First-principles data

Compound & Symmetry & Functional & Remark & r31 [pm/V] & r51 [pm/V] & r52 [pm/V] & r41 [pm/V] & r63 [pm/V] & r53 [pm/V] \\
\hline
triclinic In4Sn3O12 & P1 & r²SCAN & signs depend on the cell's orientation & 0.17 & -0.16 & 0.15 & 0.12 & 0.11 & -0.10 \\